First-principles data

Bi3LiO6 [R3, #146] / r2SCAN+rVV10 / magnetization M 0.00 Bohr magnetons per atom
CoNiSi [Pnma], (013) surface / r²SCAN / C adsorption energy (r2SCAN) 2.38 eV / O adsorption energy (r2SCAN) -0.41 eV / r2SCAN-calculated ΔΔE_ads(C − O) 2.79 eV
GaAs:Zn ([Zn] = 10^18.06 cm⁻³, growth temperature 800 °C, anion share 0.15) / HSE (33% exact exchange) defect energies in mass action (remark: an upper limit) / common logarithm of the compensating charge per cubic centimetre 12
BaOsP2Re [I-4m2, #119], (001) surface plane, a different cut / r²SCAN / specific surface energy 1.02 J/m²
hafnium on fourteen monolayers of aluminum nitride on GaN at a strain of −2.4% with indium in atomic plane 4 of the channel / LDA (remark: planes in order from the GaN) / sheet carrier density ns 39.1 10¹²/cm² / average potential barrier height 1.65 eV / buckling of the flattest nitride plane 0.58 Å / depth of the 2DEG in the channel 7.62 Å / subband energy separation 1.12 eV
Li2PbPd [F-43m, #216], (110) surface plane / r²SCAN / WF 3.85 eV
Sc3Si5 [P-62m] / r²SCAN / ΔEf -0.63 eV/atom; vs expt.: Sc3Si5 (AlB2 type, P6/mmm): formation enthalpy = -569 kJ/mol (298 K)
AgHPd [P4/mmm, #123], (101) surface plane, a different cut / r²SCAN / specific surface energy 0.94 J/m²